Calculated properties

Task: estimate the PET-OMAD-S (machine-learned potential) result for Pb2CdSnTe4 [R3m].
Answer: ΔH_f -0.3 eV per atom

Task: estimate the DFT-PBEsol result for BiSnAu [C2].
Answer: ΔH_f 0.0 eV per atom